| Crystal | System | Functional | Remark | Result |
|---|---|---|---|---|
| gaseous GeH3(SMe)⁻ | doublet, anion of: (methanethiolato)germane | ωB97X-D3(BJ) | the ion is at best metastable | maximum spin population from Hirshfeld analysis on one lone hydrogen atom attached to the central germanium atom 0.14; Hirshfeld spin population on the methanethiolato ligand 0.34 |
| gaseous GeH2(OH) | name: dihydrido(hydroxo)germanium | ωB97X-D3(BJ) | - | maximum spin population from Hirshfeld analysis on one lone hydrogen atom attached to the central germanium atom 0.08; Hirshfeld spin population on the hydroxo ligand 0.11 |